{"formula": "monoclinic HfO2", "sg": "P2_1/c, monoclinic", "case": "W_{Hf}-Ca_{Hf} complex, most stable configuration of each charge state", "xc": "HSE06", "remark": "not checked against measurements", "charge-state -1 relaxation volume, Fermi level pinned to the valence band edge [Å3]": 3.3, "relaxation volume at charge -1, Fermi level at the bottom of the conduction band [Å3]": 3.2}
{"formula": "hexagonal GaN", "case": "Va_{Ga}-B_{Ga} complex, most stable configuration of each charge state", "xc": "HSE06", "remark": "not checked against measurements", "charge-state -1 relaxation volume, Fermi level pinned to the valence band edge [Å3]": -9.9, "relaxation volume at charge -1, Fermi level at the bottom of the conduction band [Å3]": -16.0, "change in formation energy per unit tensile biaxial strain in the (001) plane for charge state -1 with the Fermi level at the valence band maximum [meV/%]": 198, "minimum ∂E_form/∂ε over orientations, uniaxial tension along [100] with lateral relaxation, charge state -1, Fermi level at Ev [meV/%]": 24, "upper limit over orientations of the formation energy vs. tensile strain slope, uniaxial stress along [100], charge -1, Fermi energy at the valence band edge [meV/%]": 93}
{"formula": "4H-SiC", "case": "O_{i}-Ti_{Si} complex, most stable configuration of each charge state", "xc": "r2SCAN", "remark": "not checked against measurements", "charge-state -2 relaxation volume, Fermi level pinned to the valence band edge [Å3]": 15.0, "relaxation volume at charge -2, Fermi level at the bottom of the conduction band [Å3]": 14.3, "change in formation energy per unit tensile biaxial strain in the (001) plane for charge state -2 with the Fermi level at the valence band maximum [meV/%]": -333, "minimum ∂E_form/∂ε over orientations, uniaxial tension along [100] with lateral relaxation, charge state -2, Fermi level at Ev [meV/%]": -138, "upper limit over orientations of the formation energy vs. tensile strain slope, uniaxial stress along [100], charge -2, Fermi energy at the valence band edge [meV/%]": -125}
{"formula": "wurtzite ZnO", "case": "S_{O}-Ag_{Zn} complex, most stable configuration of each charge state", "xc": "r2SCAN", "remark": "not checked against measurements", "charge-state -1 relaxation volume, Fermi level pinned to the valence band edge [Å3]": 15.9, "relaxation volume at charge -1, Fermi level at the bottom of the conduction band [Å3]": 14.2, "change in formation energy per unit tensile biaxial strain in the (001) plane for charge state -1 with the Fermi level at the valence band maximum [meV/%]": -137, "minimum ∂E_form/∂ε over orientations, uniaxial tension along [100] with lateral relaxation, charge state -1, Fermi level at Ev [meV/%]": -43, "upper limit over orientations of the formation energy vs. tensile strain slope, uniaxial stress along [100], charge -1, Fermi energy at the valence band edge [meV/%]": -33}
{"formula": "alpha-quartz SiO2", "sg": "P3221", "case": "Al on Si's site next to C on Si's site, in its lowest form at each charge", "xc": "DD-r2SCAN", "remark": "not checked against measurements", "V_rel (q = 0) [Å3]": 0.8}
{"formula": "monoclinic ZrO2", "sg": "P21/c", "case": "vanadium (V, which isn't a vacancy) on Zr's site, in its lowest form at each charge", "xc": "HSE06", "remark": "not checked against measurements", "V_rel (q = 0) [Å3]": -4.2}
{"formula": "zinc-blende ZnS", "case": "Li_{i} center, in the lowest-lying minimum on its diffusion path", "xc": "HSE06", "remark": "not checked against measurements", "charge-state +1 relaxation volume, Fermi level pinned to the valence band edge [Å3]": 10.8, "relaxation volume at charge +1, Fermi level at the bottom of the conduction band [Å3]": 20.9}
{"formula": "theta-Al2O3", "sg": "C2/m, monoclinic", "case": "C_{i} center, in the lowest-lying minimum on its diffusion path", "xc": "PBEsol", "remark": "not checked against measurements", "charge-state -2 relaxation volume, Fermi level pinned to the valence band edge [Å3]": 15.0, "relaxation volume at charge -2, Fermi level at the bottom of the conduction band [Å3]": 0.6}
{"formula": "zinc-blende GaP", "sg": "F-43m", "case": "Hg on Ga's site, in its lowest form at each charge", "xc": "HSE06", "remark": "not checked against measurements", "V_rel (q = 0) [Å3]": 8.5, "formation energy sensitivity to equibiaxial tensile strain in the (001) plane for the defect with charge 0, ∂E_form/∂ε [meV/%]": -53, "rate of change of the formation energy with uniaxial-stress tensile strain along [110], q = 0, lowest value over orientations [meV/%]": -48, "rate of change of the formation energy with uniaxial-stress tensile strain along [110], q = 0, highest value over orientations [meV/%]": -4}
{"formula": "tetragonal rutile SnO2", "case": "Va_{Sn}-Ta_{Sn} complex, most stable configuration of each charge state", "xc": "r2SCAN", "remark": "not checked against measurements", "charge-state -3 relaxation volume, Fermi level pinned to the valence band edge [Å3]": 7.3, "relaxation volume at charge -3, Fermi level at the bottom of the conduction band [Å3]": -18.4, "change in formation energy per unit tensile biaxial strain in the (001) plane for charge state -3 with the Fermi level at the valence band maximum [meV/%]": -174, "dE^f/dε under [100] uniaxial tension, charge state -3, EF = EV [meV/%]": -35}
{"formula": "diamond (C)", "case": "S_{C}-Mg_{C} complex, most stable configuration of each charge state", "xc": "DD-r2SCAN", "remark": "the spin is unsure", "charge-state +2 relaxation volume, Fermi level pinned to the valence band edge [Å3]": 16.6, "relaxation volume at charge +2, Fermi level at the bottom of the conduction band [Å3]": 18.4, "lowest (most negative or least positive) strain derivative of the formation energy among defect orientations, (001) biaxial tension, charge state +2, Fermi level at the valence band maximum [meV/%]": -886, "maximum dE_f/dε over defect orientations for biaxial tensile strain in the (001) plane, q = +2, EF at the VBM [meV/%]": -861, "minimum ∂E_form/∂ε over orientations, uniaxial tension along [110] with lateral relaxation, charge state +2, Fermi level at Ev [meV/%]": -526, "upper limit over orientations of the formation energy vs. tensile strain slope, uniaxial stress along [110], charge +2, Fermi energy at the valence band edge [meV/%]": -327}
{"formula": "zinc-blende GaAs", "sg": "F-43m", "case": "interstitial K, in the lowest form on its migration path", "xc": "HSE06", "remark": "the same calculation in r2SCAN missed its lab check", "charge-state +1 relaxation volume, Fermi level pinned to the valence band edge [Å3]": 30.1, "relaxation volume at charge +1, Fermi level at the bottom of the conduction band [Å3]": 48.9}
{"formula": "diamond-cubic Ge", "sg": "Fd-3m", "case": "Sn on Ge's site next to a vacancy of Ge, in its lowest form at each charge", "xc": "HSE06", "charge-state -2 relaxation volume, Fermi level pinned to the valence band edge [Å3]": -14.7, "relaxation volume at charge -2, Fermi level at the bottom of the conduction band [Å3]": -30.9, "change in formation energy per unit tensile biaxial strain in the (001) plane for charge state -2 with the Fermi level at the valence band maximum [meV/%]": 86, "minimum ∂E_form/∂ε over orientations, uniaxial tension along [110] with lateral relaxation, charge state -2, Fermi level at Ev [meV/%]": -32, "upper limit over orientations of the formation energy vs. tensile strain slope, uniaxial stress along [110], charge -2, Fermi energy at the valence band edge [meV/%]": 116}
{"formula": "w-AlN", "case": "H_{i}-Hf_{Al} complex, most stable configuration of each charge state", "xc": "r2SCAN", "remark": "not checked against measurements", "charge-state -1 relaxation volume, Fermi level pinned to the valence band edge [Å3]": 13.1, "relaxation volume at charge -1, Fermi level at the bottom of the conduction band [Å3]": 6.4, "change in formation energy per unit tensile biaxial strain in the (001) plane for charge state -1 with the Fermi level at the valence band maximum [meV/%]": -311, "minimum ∂E_form/∂ε over orientations, uniaxial tension along [100] with lateral relaxation, charge state -1, Fermi level at Ev [meV/%]": -119, "upper limit over orientations of the formation energy vs. tensile strain slope, uniaxial stress along [100], charge -1, Fermi energy at the valence band edge [meV/%]": -106}
{"formula": "Al3Hf", "sg": "I4/mmm, tetragonal", "case": "Va_{Al}-C_{i} complex, vacancy on the 4d Al site, in a hole beside the vacant site, D022 structure", "xc": "r2SCAN", "ΔV_rel, 256-site supercell [Å3]": 7.8, "minimum interatomic distance between the defect atom and Al [Å]": 1.99, "d(C–vac) [Å]": 2.41, "net atomic charge of the C defect atom from Bader analysis [e]": -2.81}
{"formula": "cubic InP", "sg": "F-43m, cubic", "case": "In_{P} center, most stable configuration of each charge state", "xc": "r2SCAN", "charge-state +1 relaxation volume, Fermi level pinned to the valence band edge [Å3]": 20.2, "relaxation volume at charge +1, Fermi level at the bottom of the conduction band [Å3]": 33.9, "change in formation energy per unit tensile biaxial strain in the (001) plane for charge state +1 with the Fermi level at the valence band maximum [meV/%]": -78, "dE^f/dε under [110] uniaxial tension, charge state +1, EF = EV [meV/%]": -39}